Compound	Space group	Case	experiment	Method	Result
Bi<sub>3</sub>AsO<sub>7</sub>	P-1	-	-	r²SCAN+rVV10	hole effective mass (harmonic mean over directions) 1.681 mₑ
barium palladium phosphide BaPd<sub>2</sub>P<sub>2</sub>	P4/mmm	-	-	AM05	N(E) within ~0.2 eV of E<sub>F</sub> 0.290 states/eV per atom
TiO2	P6222	-	TiO2 (phase not stated): formation enthalpy -912 kJ/mol (rhombic form)	PBEsol	E<sub>f</sub> -2.98 eV/atom
cobalt nickel silicide CoNi<sub>3</sub>Si<sub>8</sub>	P4/mmm	applied [110]–[001] shear of +1.12%	-	PET-OMat-S (machine-learned potential)	E(ε) − E(0) 0.365 meV per atom; shear stress 0.674 GPa